GGA-PBEsol run on O3PbPd2 (space group #65) finished: V/N = 14.6 A^3/atom
PET-OMat-S (machine-learned potential) run on Rb2SrPbBr6 (space group P21/c), -1.2% uniaxial strain along [100] finished: V/N = 39.8 A^3/atom